Relaxed structures from a DFT study of K on Al's site in Ga7AlAs8 (F-43m)

They can include metastable forms and reference structures, such as a clean host or a free molecule. Learned potentials proposed many of the starting structures, and made any amorphous part.

A periodic cell (Al7As64Ga56K, charge +1, atomic moments summing to 0.5 μB), relaxed in r2SCAN:
128
Lattice="-11.3396 0 11.3396 0 11.3396 11.3396 -11.3396 11.3396 0" pbc="T T T"
Ga -2.827 2.84 0.024
As -1.422 1.405 1.423
As -4.25 4.262 1.426
As -7.079 7.098 1.424
As -9.934 9.901 1.412
Ga -5.671 2.843 2.845
Ga -0.022 2.843 2.827
Ga -8.497 5.683 2.848
Ga -8.518 11.311 2.824
As -9.999 12.688 4.224
As -4.255 1.423 4.256
As -7.082 4.267 4.261
As -1.426 4.262 4.25
As -9.922 7.097 4.265
As -4.253 7.103 4.255
As -12.772 9.908 4.253
As -7.085 9.936 4.26
Ga -5.673 0.003 5.673
Ga -8.5 2.846 5.674
Ga -2.844 2.844 5.671
Ga -11.336 5.686 5.692
Al -5.672 5.689 5.671
Ga -8.507 8.52 5.68
Al -11.392 11.313 5.681
Ga -8.637 14.106 5.661
As -7.088 1.426 7.089
As -9.919 4.264 7.095
As -4.261 4.268 7.081
As -12.739 7.149 7.079
As -7.089 7.103 7.089
As -1.422 7.097 7.081
As -15.591 9.938 7.09
As -4.26 9.935 7.088
As -9.912 9.961 7.085
As -12.762 12.774 7.088
As -7.071 12.813 7.074
As -9.925 15.623 7.083
Ga -11.322 2.842 8.516
Ga -5.672 2.847 8.5
Ga -8.508 5.691 8.508
Ga -2.847 5.683 8.498
Ga -5.68 8.52 8.509
Ga -11.323 8.553 8.51
Ga -2.823 11.31 8.52
Ga -14.179 11.359 8.503
Ga -8.506 11.385 8.507
Ga -11.349 14.195 8.503
Ga -11.329 19.832 8.502
Ga -14.061 5.809 8.622
Ga -5.656 14.102 8.643
As -9.923 1.408 9.923
As -7.094 4.264 9.918
As -15.605 7.146 9.945
As -9.921 7.12 9.919
As -4.264 7.097 9.923
As -18.433 9.915 9.917
As -1.41 9.899 9.935
As -12.755 9.957 9.927
As -7.087 9.958 9.914
As -15.593 12.775 9.919
As -9.924 12.794 9.925
As -12.765 15.613 9.918
As -7.081 15.622 9.925
As -9.921 18.42 9.924
As -12.712 4.258 9.974
As -4.223 12.682 10.004
Ga -8.516 2.844 11.322
Ga -16.992 5.686 11.35
Al -11.346 5.727 11.339
Ga -5.692 5.685 11.336
Ga -8.512 8.55 11.325
Al -17.001 11.318 11.293
Ga -11.342 11.37 11.344
Ga -14.181 14.196 11.335
Al -11.343 17.002 11.343
Ga -8.501 19.833 11.332
Ga -11.341 22.67 11.342
Ga -14.173 8.553 11.36
Al -5.682 11.309 11.393
Ga -8.5 14.195 11.351
Ga -14.182 19.83 11.355
As -9.979 4.261 12.706
As -7.08 7.146 12.74
As -18.457 12.691 12.687
As -12.765 7.12 12.763
As -4.253 9.906 12.774
As -15.599 9.96 12.77
As -9.928 9.956 12.757
As -12.759 12.795 12.762
As -7.087 12.772 12.764
As -15.597 15.626 12.757
As -9.916 15.614 12.765
As -12.763 18.418 12.765
Ga -17.016 14.11 14.049
Ga -8.625 5.805 14.059
Ga -14.175 5.69 14.175
Ga -17.003 8.522 14.178
Ga -11.36 8.552 14.172
Ga -14.178 11.385 14.179
Ga -8.501 11.358 14.181
Ga -11.331 14.196 14.182
Ga -14.221 17.054 14.222
Ga -16.977 19.833 14.226
Ga -11.353 19.831 14.183
Ga -14.185 22.669 14.185
As -18.935 15.223 15.082
As -9.945 7.145 15.604
As -7.088 9.936 15.591
As -12.771 9.958 15.598
As -15.612 12.811 15.612
As -9.917 12.774 15.595
As -12.755 15.625 15.597
As -15.648 18.417 15.65
Ga -11.349 5.686 16.992
Ga -14.177 8.521 17.007
Al -11.294 11.316 17
Ga -17.012 11.356 17.014
Ga -14.046 14.108 17.016
Ga -19.807 19.848 17.039
Ga -14.227 19.836 16.978
K -17.049 16.075 17.057
As -9.916 9.915 18.432
As -18.392 18.45 18.393
As -12.686 12.689 18.458
As -15.077 15.218 18.939
Ga -19.806 17.053 19.808
Ga -17.04 19.849 19.808
Ga -19.839 22.673 19.839

A periodic cell (Al3As32Ga28K, charge +1, net moment 1 μB), relaxed in HSE06:
64
Lattice="0 11.3396 0 -11.3396 0 0 0 0 11.3396" pbc="T T T"
Ga -2.836 2.847 0.009
Al -11.322 5.701 0.017
Ga -2.807 8.544 0.032
Al -5.648 11.241 0.012
As -7.109 1.348 1.331
As -1.42 1.431 1.408
As -9.917 4.211 1.391
As -4.232 4.306 1.407
As -1.416 7.084 1.417
As -7.031 7.174 1.359
As -9.923 9.921 1.39
As -4.235 9.918 1.465
Ga -5.688 2.82 2.685
Ga -8.579 5.898 2.713
Ga -2.853 0.057 2.848
Ga -0.019 2.836 2.835
Ga -0.04 8.549 2.811
Ga -8.505 11.321 2.815
Ga -2.895 5.788 2.895
Ga -5.584 8.471 2.909
As -7.617 3.952 3.721
As -10.009 1.323 4.218
As -1.41 4.307 4.225
As -7.059 9.945 4.228
As -1.47 9.928 4.238
As -4.285 1.519 4.268
As -9.951 7.173 4.259
As -4.394 6.984 4.39
Ga -8.644 2.769 5.623
Ga -2.907 8.469 5.582
Ga -5.657 0.021 5.654
Ga -2.685 2.81 5.67
K -5.721 4.567 5.723
Ga -11.321 5.686 5.656
Ga -8.434 8.519 5.669
Al -0.011 11.239 5.661
As -7.054 1.491 7.041
As -7.024 7.105 7.032
As -1.373 7.166 7.036
As -1.338 1.358 7.094
As -9.903 4.284 7.072
As -9.872 9.931 7.084
As -4.225 9.95 7.054
As -3.716 3.929 7.612
Ga -8.453 5.744 8.448
Ga -5.651 8.528 8.441
Ga -8.472 0.054 8.468
Ga -11.303 2.848 8.482
Ga -11.294 8.532 8.501
Ga -2.813 11.332 8.502
Ga -5.633 2.769 8.635
Ga -2.693 5.87 8.602
As -9.91 1.432 9.899
As -7.072 4.289 9.896
As -9.913 7.079 9.912
As -4.252 7.165 9.938
As -7.084 9.938 9.864
As -1.394 9.929 9.92
As -4.23 1.332 9.999
As -1.363 4.239 9.951
Ga -11.326 0.018 11.328
Ga -8.473 2.841 11.288
Ga -5.651 5.687 11.315
Ga -8.498 8.536 11.286

A periodic cell (Al3As32Ga28K), relaxed in HSE06:
64
Lattice="0 11.3396 0 -11.3396 0 0 0 0 11.3396" pbc="T T T"
Ga -2.85 2.845 0.012
Ga -2.817 8.556 0.037
As -7.092 1.332 1.329
As -1.417 1.445 1.416
As -9.918 4.234 1.401
As -4.234 4.309 1.413
As -1.409 7.09 1.407
As -7.038 7.186 1.361
As -9.927 9.941 1.402
As -4.24 9.932 1.472
Ga -5.709 2.816 2.675
Ga -8.573 5.917 2.74
Ga -0.012 2.846 2.848
Ga -0.037 8.554 2.815
Ga -8.502 11.334 2.831
Ga -2.857 0.073 2.856
Ga -2.887 5.802 2.886
Ga -5.591 8.481 2.914
As -7.619 3.962 3.714
As -10.003 1.334 4.241
As -1.414 4.309 4.232
As -1.472 9.932 4.238
As -4.279 1.537 4.28
As -9.943 7.195 4.276
As -7.071 9.94 4.25
As -4.378 6.988 4.377
Ga -8.639 2.802 5.623
Ga -2.916 8.482 5.588
Ga -5.657 0.028 5.657
Ga -2.671 2.814 5.708
K -5.662 4.513 5.671
Ga -11.321 5.692 5.653
Ga -8.408 8.492 5.736
Al -11.335 11.225 5.664
As -7.049 1.511 7.049
As -6.954 6.992 6.954
As -1.362 7.188 7.035
As -1.327 1.329 7.091
As -9.901 4.304 7.083
As -9.851 9.935 7.093
As -4.251 9.94 7.07
As -3.705 3.955 7.627
Ga -8.443 5.8 8.442
Ga -5.739 8.494 8.408
Ga -8.479 0.077 8.479
Ga -11.309 2.848 8.467
Ga -11.291 8.551 8.511
Ga -2.832 11.334 8.501
Ga -5.623 2.8 8.641
Ga -2.744 5.923 8.569
As -9.913 1.453 9.912
As -1.409 4.231 9.912
As -7.084 4.304 9.9
As -9.925 7.086 9.923
As -4.278 7.197 9.944
As -7.096 9.934 9.852
As -1.402 9.941 9.925
As -4.242 1.331 10.004
Ga -11.333 0.03 11.331
Ga -8.468 2.849 11.309
Ga -5.655 5.692 11.32
Al 0 5.689 11.334
Ga -8.514 8.55 11.291
Al -5.667 11.225 11.336

A periodic cell (Al3As32Ga28K), relaxed in HSE06:
64
Lattice="0 11.3396 0 -11.3396 0 0 0 0 11.3396" pbc="T T T"
Ga -2.835 2.86 0.003
Ga -2.823 8.55 0.026
Al -5.668 11.249 0.001
As -7.099 1.354 1.339
As -1.414 1.448 1.413
As -9.936 4.264 1.378
As -4.227 4.312 1.412
As -1.409 7.102 1.407
As -7.041 7.17 1.375
As -9.923 9.94 1.404
As -4.244 9.934 1.46
Ga -5.673 2.803 2.683
Ga -8.596 5.871 2.716
Ga -2.844 0.058 2.843
Ga -0.004 2.86 2.833
Ga -0.027 8.549 2.822
Ga -8.5 11.333 2.834
Ga -2.882 5.808 2.881
Ga -5.591 8.484 2.905
As -7.601 3.927 3.732
As -9.998 1.347 4.236
As -1.413 4.312 4.226
As -7.07 9.935 4.248
As -1.46 9.935 4.243
As -4.271 1.508 4.271
As -9.931 7.177 4.271
As -4.368 7.003 4.367
Ga -2.906 8.485 5.589
Ga -5.659 0.017 5.658
Ga -8.637 2.783 5.652
Ga -2.681 2.801 5.673
K -5.671 4.58 5.678
Ga -11.321 5.692 5.653
Ga -8.42 8.496 5.729
Al 0 11.249 5.667
As -6.969 7.016 6.968
As -1.376 7.171 7.039
As -1.338 1.352 7.098
As -7.057 1.487 7.057
As -9.9 4.306 7.087
As -9.867 9.939 7.087
As -4.25 9.935 7.069
As -3.726 3.921 7.605
Ga -8.449 5.805 8.447
Ga -5.731 8.497 8.42
Ga -8.489 0.062 8.488
Ga -11.312 2.863 8.481
Ga -11.301 8.545 8.504
Ga -2.834 11.332 8.498
Ga -5.652 2.782 8.637
Ga -2.719 5.873 8.592
As -9.915 1.455 9.915
As -7.088 4.306 9.898
As -1.382 4.263 9.933
As -9.927 7.095 9.925
As -4.273 7.178 9.93
As -7.089 9.939 9.868
As -1.404 9.94 9.922
As -4.237 1.345 9.999
Ga -11.333 0.026 11.332
Ga -8.482 2.863 11.311
Ga -5.655 5.692 11.32
Al -0.001 5.698 11.337
Ga -8.507 8.545 11.3

A periodic cell (Al3As32Ga28K, charge -2), relaxed in HSE06:
64
Lattice="0 11.3396 0 -11.3396 0 0 0 0 11.3396" pbc="T T T"
Ga -11.308 0.023 0.01
Ga -8.457 2.873 0.022
Ga -2.815 2.853 0.013
Ga -5.642 5.692 0.016
Ga -8.482 8.519 0.016
Ga -2.803 8.528 0.03
As -7.017 1.355 1.343
As -9.985 4.31 1.336
As -1.396 1.434 1.431
As -4.205 4.292 1.443
As -7.045 7.127 1.443
As -1.387 7.109 1.432
As -9.898 9.938 1.435
As -4.226 9.944 1.43
Ga -8.471 0.03 2.837
Ga -5.62 2.792 2.788
Ga -11.304 2.857 2.836
Ga -8.55 5.709 2.779
Ga -2.816 0.022 2.857
Ga -2.831 5.772 2.897
Ga -11.309 8.519 2.862
Ga -5.56 8.499 2.898
As -7.836 3.497 3.478
As -10.024 1.309 4.274
As -4.191 1.468 4.298
As -1.387 4.276 4.255
As -4.295 7.035 4.345
As -9.863 7.141 4.301
As -7.055 9.945 4.256
As -1.444 9.891 4.265
K -6.316 5.068 5.335
Ga -2.869 8.464 5.647
Ga -5.641 0.029 5.674
Ga -8.595 2.739 5.664
Ga -11.306 5.693 5.674
Al -0.063 11.275 5.691
Ga -2.77 2.885 5.763
Ga -8.449 8.568 5.767
As -1.352 1.422 7.115
As -7.034 1.474 7.102
As -9.856 4.305 7.101
As -4.165 4.306 7.106
As -1.387 7.116 7.101
As -7.03 7.191 7.129
As -4.217 9.949 7.101
As -9.919 9.983 7.114
Ga -2.803 0.033 8.518
Ga -8.469 0.053 8.51
Ga -11.281 2.872 8.51
Ga -5.539 2.898 8.51
Ga -2.806 5.671 8.513
Ga -8.436 5.799 8.516
Ga -11.303 8.529 8.52
Ga -5.661 8.546 8.53
As -9.882 1.455 9.943
As -7.048 4.286 9.915
As -1.403 4.257 9.914
As -4.216 7.118 9.94
As -7.081 9.942 9.924
As -1.39 9.945 9.938
As -4.229 1.41 9.959
As -9.928 7.106 9.963
Al -0.054 5.698 11.306
Al -5.634 11.286 11.31

A periodic cell (Al3As32Ga28K, charge -1, net moment 1 μB), relaxed in HSE06:
64
Lattice="0 11.3396 0 -11.3396 0 0 0 0 11.3396" pbc="T T T"
Ga -8.469 8.5 0.003
Ga -2.787 8.511 0.024
Al -5.634 11.332 0.008
As -9.986 4.252 1.324
As -7.049 1.398 1.386
As -1.391 1.416 1.417
As -4.172 4.293 1.401
As -7.025 7.105 1.422
As -9.887 9.921 1.419
As -4.227 9.927 1.414
As -1.394 7.095 1.452
Ga -8.549 5.669 2.7
Ga -11.319 2.84 2.836
Ga -5.51 2.782 2.772
Ga -11.282 8.494 2.85
Ga -8.464 11.337 2.836
Ga -2.795 11.321 2.835
Ga -2.839 5.752 2.905
Ga -5.537 8.466 2.89
As -7.566 3.647 3.643
As -9.999 1.314 4.247
As -7.031 9.924 4.244
As -4.163 1.42 4.286
As -1.391 4.262 4.252
As -9.834 7.083 4.281
As -1.413 9.875 4.25
As -4.315 6.987 4.36
K -6.63 5.465 5.573
Ga -2.855 8.437 5.611
Ga -5.636 0.011 5.668
Ga -8.572 2.698 5.657
Ga -2.81 2.898 5.745
Ga -11.311 5.678 5.666
Ga -8.494 8.609 5.713
Al -0.081 11.311 5.678
As -4.268 4.341 7.003
As -7.03 1.441 7.092
As -1.379 1.45 7.101
As -9.846 4.284 7.075
As -1.392 7.093 7.083
As -4.178 9.948 7.069
As -9.962 9.987 7.091
As -7.265 7.46 7.439
Ga -2.83 5.62 8.445
Ga -8.464 0.015 8.488
Ga -2.791 0.03 8.511
Ga -11.271 2.851 8.496
Ga -5.53 2.888 8.468
Ga -11.314 8.503 8.503
Ga -8.504 5.734 8.589
Ga -5.538 8.606 8.592
As -9.875 1.423 9.921
As -4.232 1.406 9.939
As -1.399 4.247 9.881
As -7.034 4.261 9.899
As -4.174 7.081 9.929
As -1.385 9.928 9.924
As -9.966 7.091 9.991
As -7.063 9.966 9.957
Ga -11.304 0.006 11.337
Ga -2.796 2.833 11.32
Ga -8.458 2.855 11.324
Ga -5.636 5.681 11.329
Al -0.078 5.676 11.327

A periodic cell (Al3As32Ga28K, charge +2), relaxed in HSE06:
64
Lattice="0 11.3396 0 -11.3396 0 0 0 0 11.3396" pbc="T T T"
Al -0.053 5.694 0.048
Ga -2.814 8.522 0.008
Al -5.642 11.283 0.048
As -7.107 1.412 1.357
As -1.402 1.416 1.402
As -9.924 4.229 1.357
As -4.196 4.303 1.371
As -7.032 7.14 1.37
As -1.45 7.093 1.444
As -9.919 9.934 1.402
As -4.243 9.886 1.445
Ga -5.564 2.82 2.717
Ga -8.516 5.773 2.717
Ga -8.497 0.009 2.804
Ga -11.327 2.838 2.805
Ga -0.014 8.524 2.808
Ga -2.812 11.322 2.808
Ga -2.91 5.766 2.907
Ga -5.57 8.426 2.907
As -7.381 3.955 3.823
As -9.985 1.351 4.218
As -4.226 1.423 4.221
As -1.372 4.306 4.193
As -9.914 7.11 4.221
As -1.445 9.891 4.238
As -7.03 9.964 4.193
As -4.42 6.916 4.415
Ga -5.649 0.025 5.648
Ga -8.567 2.769 5.6
Ga -2.714 2.814 5.553
Ga -11.311 5.687 5.648
Ga -2.908 8.428 5.564
Ga -8.522 8.622 5.553
Al -0.046 11.289 5.635
K -6.193 5.14 6.253
As -7.047 1.465 7.046
As -9.871 4.289 7.045
As -1.373 7.141 7.026
As -4.195 9.963 7.026
As -1.357 1.41 7.107
As -9.926 9.979 7.107
As -3.792 3.912 7.41
As -7.423 7.543 7.409
Ga -2.805 0.005 8.496
Ga -8.471 0.063 8.47
Ga -11.273 2.864 8.47
Ga -2.719 5.775 8.51
Ga -11.331 8.531 8.496
Ga -5.561 8.617 8.51
Ga -5.603 2.752 8.58
Ga -8.583 5.733 8.58
As -9.901 1.434 9.901
As -1.363 4.225 9.919
As -7.046 4.289 9.868
As -4.229 7.108 9.905
As -1.404 9.932 9.918
As -7.11 9.972 9.919
As -4.217 1.339 9.993
As -9.997 7.119 9.993
Ga -11.32 0.015 11.319
Ga -2.806 2.836 11.329
Ga -8.47 2.865 11.274
Ga -5.65 5.686 11.312
Ga -8.499 8.53 11.329

A periodic cell (Al3As32Ga28K, charge +2), relaxed in DD-RSH-CAM:
64
Lattice="0 11.3396 0 -11.3396 0 0 0 0 11.3396" pbc="T T T"
Ga -2.815 8.521 0.007
Al -0.059 5.694 0.055
Al -5.642 11.276 0.055
As -7.102 1.412 1.352
As -1.402 1.417 1.402
As -9.923 4.234 1.352
As -4.192 4.306 1.367
As -7.029 7.144 1.367
As -1.455 7.09 1.449
As -9.919 9.934 1.402
As -4.246 9.881 1.449
Ga -5.558 2.821 2.713
Ga -8.515 5.778 2.713
Ga -8.496 0.012 2.802
Ga -11.324 2.84 2.802
Ga -0.014 8.524 2.808
Ga -2.812 11.322 2.808
Ga -2.919 5.766 2.916
Ga -5.57 8.417 2.916
As -7.378 3.959 3.823
As -9.993 1.343 4.221
As -4.226 1.424 4.22
As -1.368 4.309 4.189
As -9.912 7.11 4.22
As -1.45 9.886 4.241
As -7.027 9.968 4.189
As -4.444 6.892 4.439
Ga -2.71 2.815 5.548
Ga -8.521 8.626 5.548
Ga -5.65 0.028 5.648
Ga -8.569 2.767 5.598
Ga -11.308 5.686 5.648
Ga -2.917 8.419 5.563
Al -0.052 11.284 5.635
K -6.21 5.124 6.272
As -7.045 1.472 7.044
As -9.864 4.291 7.044
As -1.369 7.144 7.023
As -4.191 9.966 7.023
As -1.352 1.41 7.103
As -9.926 9.984 7.102
As -3.79 3.912 7.409
As -7.423 7.545 7.408
Ga -2.802 0.008 8.495
Ga -8.468 0.067 8.467
Ga -11.269 2.867 8.467
Ga -2.716 5.78 8.509
Ga -11.328 8.533 8.495
Ga -5.556 8.62 8.508
Ga -5.6 2.748 8.584
Ga -8.587 5.735 8.583
As -9.901 1.435 9.901
As -1.358 4.23 9.918
As -7.044 4.291 9.861
As -4.229 7.107 9.903
As -1.404 9.931 9.917
As -7.105 9.977 9.918
As -4.22 1.33 10.002
As -10.005 7.116 10.001
Ga -11.32 0.016 11.318
Ga -2.803 2.837 11.326
Ga -8.467 2.869 11.27
Ga -5.651 5.685 11.309
Ga -8.498 8.533 11.325

A periodic cell (Al3As32Ga28K), relaxed in DD-RSH-CAM:
64
Lattice="0 11.3396 0 -11.3396 0 0 0 0 11.3396" pbc="T T T"
Ga -2.85 2.847 0.011
Ga -2.817 8.558 0.04
As -7.089 1.327 1.323
As -1.417 1.447 1.416
As -9.92 4.24 1.398
As -4.232 4.312 1.414
As -1.409 7.085 1.406
As -7.035 7.191 1.358
As -9.926 9.941 1.402
As -4.243 9.933 1.478
Ga -5.708 2.817 2.672
Ga -8.577 5.926 2.735
Ga -0.01 2.848 2.847
Ga -0.041 8.556 2.815
Ga -8.503 11.336 2.832
Ga -2.859 0.08 2.858
Ga -2.893 5.805 2.892
Ga -5.591 8.475 2.922
As -7.623 3.964 3.711
As -10.01 1.329 4.245
As -1.414 4.312 4.23
As -7.07 9.942 4.25
As -1.478 9.933 4.241
As -4.281 1.546 4.282
As -9.945 7.201 4.278
As -4.396 6.969 4.395
Ga -8.641 2.801 5.624
Ga -2.923 8.476 5.588
Ga -5.657 0.03 5.656
Ga -2.668 2.815 5.708
K -5.662 4.49 5.671
Ga -11.319 5.691 5.652
Ga -8.4 8.488 5.737
Al -11.336 11.216 5.665
As -6.937 6.975 6.936
As -7.047 1.516 7.047
As -1.358 7.192 7.031
As -1.322 1.324 7.088
As -9.899 4.306 7.085
As -9.846 9.936 7.09
As -4.251 9.941 7.07
As -3.702 3.957 7.63
Ga -8.438 5.803 8.437
Ga -5.739 8.489 8.401
Ga -8.479 0.084 8.478
Ga -11.31 2.85 8.466
Ga -11.289 8.554 8.511
Ga -2.832 11.335 8.502
Ga -5.624 2.799 8.643
Ga -2.74 5.931 8.572
As -7.094 9.935 9.847
As -9.914 1.456 9.914
As -1.406 4.238 9.913
As -7.085 4.306 9.898
As -9.927 7.081 9.924
As -4.281 7.202 9.945
As -1.402 9.941 9.925
As -4.246 1.326 10.011
Ga -11.333 0.031 11.332
Ga -8.467 2.851 11.31
Ga -5.654 5.692 11.319
Al -0.001 5.688 11.335
Ga -8.515 8.552 11.289
Al -5.668 11.216 11.337

A periodic cell (Al3As32Ga28K, charge -2), relaxed in DD-RSH-CAM:
64
Lattice="0 11.3396 0 -11.3396 0 0 0 0 11.3396" pbc="T T T"
Ga -11.307 0.024 0.01
Ga -8.455 2.875 0.026
Ga -2.816 2.853 0.015
Ga -5.643 5.691 0.016
Ga -8.482 8.518 0.017
Ga -2.802 8.527 0.031
As -7.01 1.351 1.338
As -9.989 4.317 1.331
As -1.394 1.435 1.433
As -4.203 4.295 1.445
As -7.041 7.128 1.445
As -1.386 7.107 1.434
As -9.896 9.94 1.437
As -4.228 9.944 1.431
Ga -8.469 0.035 2.838
Ga -5.619 2.793 2.788
Ga -11.3 2.86 2.837
Ga -8.55 5.709 2.778
Ga -2.817 0.024 2.858
Ga -2.835 5.775 2.903
Ga -11.306 8.518 2.864
Ga -5.558 8.495 2.904
As -7.845 3.489 3.47
As -10.033 1.3 4.278
As -4.19 1.472 4.302
As -1.386 4.277 4.253
As -9.857 7.142 4.304
As -7.054 9.945 4.254
As -1.448 9.888 4.266
As -4.31 7.02 4.361
K -6.326 5.059 5.331
Ga -2.874 8.459 5.649
Ga -5.642 0.03 5.674
Ga -8.6 2.734 5.664
Ga -11.304 5.692 5.673
Al -0.07 11.27 5.693
Ga -2.77 2.889 5.763
Ga -8.445 8.568 5.768
As -1.348 1.423 7.113
As -7.03 1.481 7.101
As -9.849 4.309 7.101
As -4.172 4.319 7.095
As -1.385 7.116 7.1
As -7.017 7.186 7.12
As -9.919 9.987 7.112
As -4.216 9.95 7.1
Ga -2.803 0.034 8.518
Ga -8.468 0.058 8.508
Ga -11.276 2.874 8.508
Ga -5.535 2.903 8.508
Ga -2.808 5.674 8.512
Ga -8.431 5.803 8.514
Ga -11.303 8.529 8.519
Ga -5.658 8.546 8.53
As -9.88 1.458 9.946
As -7.049 4.285 9.913
As -1.403 4.258 9.912
As -4.216 7.118 9.942
As -7.081 9.942 9.922
As -1.389 9.945 9.938
As -4.233 1.408 9.961
As -9.93 7.101 9.965
Al -0.061 5.7 11.304
Al -5.632 11.281 11.308

A periodic cell (Al3As32Ga28K, charge -1, net moment 1 μB), relaxed in DD-RSH-CAM:
64
Lattice="0 11.3396 0 -11.3396 0 0 0 0 11.3396" pbc="T T T"
Ga -8.468 8.498 0.004
Ga -2.787 8.511 0.025
Al -5.632 11.329 0.007
As -9.99 4.256 1.319
As -7.041 1.396 1.382
As -1.39 1.417 1.418
As -4.17 4.297 1.401
As -7.021 7.107 1.425
As -9.885 9.922 1.419
As -4.23 9.927 1.414
As -1.393 7.093 1.455
Ga -8.548 5.67 2.697
Ga -8.462 0.001 2.836
Ga -11.318 2.841 2.837
Ga -5.506 2.782 2.771
Ga -2.795 11.322 2.835
Ga -2.844 5.755 2.911
Ga -11.277 8.492 2.853
Ga -5.532 8.46 2.896
As -7.569 3.642 3.64
As -7.028 9.924 4.24
As -10.006 1.307 4.251
As -4.161 1.421 4.29
As -1.392 4.263 4.251
As -9.827 7.08 4.284
As -1.414 9.871 4.252
As -4.331 6.969 4.378
K -6.648 5.465 5.572
Ga -2.86 8.43 5.61
Ga -5.637 0.012 5.668
Ga -8.573 2.694 5.657
Ga -2.814 2.903 5.747
Ga -11.311 5.678 5.665
Ga -8.492 8.612 5.711
Al -0.087 11.308 5.679
As -4.281 4.358 6.985
As -7.026 1.446 7.094
As -1.376 1.452 7.098
As -9.84 4.287 7.072
As -1.393 7.093 7.082
As -4.175 9.95 7.065
As -9.964 9.989 7.089
As -7.263 7.463 7.441
Ga -2.835 5.619 8.439
Ga -8.462 0.016 8.486
Ga -2.79 0.031 8.511
Ga -11.265 2.853 8.495
Ga -5.524 2.894 8.463
Ga -11.315 8.502 8.503
Ga -8.503 5.733 8.591
Ga -5.529 8.608 8.594
As -9.871 1.423 9.922
As -4.236 1.405 9.941
As -1.399 4.249 9.877
As -7.031 4.259 9.897
As -4.171 7.077 9.93
As -1.385 9.928 9.925
As -9.97 7.087 9.995
As -7.06 9.967 9.957
Ga -11.303 0.006 11.338
Ga -2.796 2.834 11.32
Ga -8.455 2.856 11.326
Ga -5.637 5.68 11.329
Al -0.084 5.676 11.326

A periodic cell (Al3As32Ga28K, charge +1, net moment 1 μB), relaxed in HSE06:
64
Lattice="0 11.3396 0 -11.3396 0 0 0 0 11.3396" pbc="T T T"
Ga -2.831 2.853 0.008
Al -11.331 5.71 0.014
Ga -2.805 8.55 0.033
Al -5.647 11.246 0.014
As -7.102 1.359 1.333
As -1.422 1.436 1.413
As -9.927 4.229 1.379
As -4.231 4.31 1.405
As -1.421 7.09 1.423
As -7.036 7.17 1.366
As -9.92 9.93 1.393
As -4.237 9.918 1.466
Ga -5.677 2.823 2.692
Ga -8.583 5.881 2.709
Ga -2.851 0.052 2.848
Ga -0.014 2.845 2.828
Ga -0.038 8.552 2.809
Ga -8.505 11.337 2.814
Ga -2.899 5.787 2.902
Ga -5.593 8.475 2.907
As -7.604 3.947 3.731
As -10.01 1.334 4.223
As -1.406 4.308 4.225
As -1.469 9.925 4.239
As -7.062 9.954 4.224
As -4.279 1.516 4.267
As -9.948 7.171 4.251
As -4.403 6.992 4.395
Ga -8.64 2.769 5.629
Ga -2.906 8.472 5.589
Ga -5.655 0.023 5.652
Ga -2.692 2.817 5.668
Ga -11.323 5.695 5.654
Ga -8.446 8.535 5.659
Al -0.013 11.243 5.659
K -5.754 4.602 5.754
As -7.053 1.485 7.043
As -7.038 7.141 7.048
As -1.375 7.167 7.04
As -1.337 1.367 7.09
As -9.908 4.289 7.068
As -9.877 9.936 7.087
As -4.22 9.959 7.056
As -3.73 3.934 7.6
Ga -2.812 0.008 8.503
Ga -8.474 0.055 8.471
Ga -11.302 2.851 8.483
Ga -8.454 5.743 8.45
Ga -11.295 8.534 8.503
Ga -5.638 8.543 8.453
Ga -5.636 2.772 8.632
Ga -2.695 5.863 8.599
As -9.911 1.432 9.903
As -1.363 4.246 9.947
As -7.071 4.291 9.901
As -9.911 7.083 9.912
As -4.245 7.166 9.942
As -7.087 9.941 9.87
As -1.396 9.936 9.916
As -4.233 1.342 10.002
Ga -11.329 0.021 11.331
Ga -8.478 2.846 11.291
Ga -5.652 5.694 11.318
Ga -8.498 8.536 11.292

A periodic cell (Al3As32Ga28K, charge -1, net moment 1 μB), relaxed in HSE06:
64
Lattice="0 11.3396 0 -11.3396 0 0 0 0 11.3396" pbc="T T T"
Ga -2.841 2.875 0.002
Al -0.012 5.71 0.001
Ga -2.835 8.547 0.016
Al -5.68 11.255 0.027
As -7.094 1.375 1.35
As -1.421 1.458 1.417
As -9.965 4.277 1.367
As -4.249 4.306 1.416
As -1.419 7.112 1.411
As -7.074 7.161 1.389
As -9.924 9.956 1.41
As -4.253 9.925 1.464
Ga -5.73 2.85 2.732
Ga -8.6 5.799 2.726
Ga -8.507 0.027 2.837
Ga -2.854 0.062 2.841
Ga -0.004 2.87 2.839
Ga -0.028 8.555 2.822
Ga -2.894 5.802 2.873
Ga -5.62 8.488 2.9
As -7.424 4.106 3.898
As -1.425 4.313 4.235
As -7.087 9.95 4.249
As -1.453 9.951 4.238
As -9.991 1.375 4.252
As -4.284 1.509 4.255
As -4.357 7.038 4.35
As -9.937 7.165 4.252
Ga -8.585 2.846 5.598
Ga -2.902 8.509 5.588
Ga -5.669 0.035 5.661
Ga -2.695 2.782 5.673
Ga -11.327 5.701 5.657
Ga -8.443 8.497 5.716
Al -11.323 11.256 5.663
K -5.524 4.71 5.868
As -6.996 7.06 6.994
As -1.399 7.167 7.042
As -1.321 1.345 7.089
As -7.08 1.499 7.054
As -9.902 4.302 7.08
As -9.875 9.933 7.09
As -4.259 9.951 7.075
As -3.629 3.762 7.712
Ga -8.469 5.808 8.449
Ga -5.747 8.525 8.44
Ga -2.84 0.016 8.5
Ga -8.499 0.07 8.485
Ga -11.326 2.879 8.485
Ga -11.323 8.547 8.504
Ga -5.662 2.768 8.642
Ga -2.777 5.838 8.552
As -9.924 1.464 9.916
As -7.098 4.306 9.898
As -1.391 4.29 9.938
As -9.941 7.11 9.927
As -4.291 7.175 9.923
As -7.105 9.96 9.885
As -1.415 9.954 9.925
As -4.251 1.338 10.025
Ga -11.338 0.039 11.338
Ga -8.495 2.872 11.325
Ga -5.672 5.701 11.329
Ga -8.514 8.549 11.307
